Computed values

Q: What does SevenNet-l3i5+D3(BJ) (machine-learned potential) give for the point defect V_Ga (q = 0) (6-fold site) in GaAlO3 (R3, No. 146) (40 atoms per supercell, pure elements as reference)?
A: The defect formation enthalpy ΔHf is 9.07 eV.

Q: What does PW91 give for the point defect V_Se (q = 0) in Cd2HgSeTe2 (P3m1, No. 156) (24 atoms per supercell, pure elements as reference) (remark: doubtful: it includes the strain energy of another functional's geometry)?
A: The defect formation enthalpy ΔHf is 2.52 eV.

Task: estimate the PBEsol+D3 result for the point defect V_Ga (q = 0) (site 1 of 2) in defect chalcopyrite cadmium selenogallate (35 atoms per supercell, pure elements as reference) (remark: doubtful: it includes the strain energy of another functional's geometry).
Answer: defect formation enthalpy ΔHf 3.69 eV

Task: estimate the DFT-PBE result for the point defect V_Al (q = 0) (6-fold site) in Pt2Al3 (P-3m1, No. 164) (supercell size: 45 atoms, chemical potential limit: Al-rich) (remark: doubtful).
Answer: defect formation enthalpy ΔHf 2.09 eV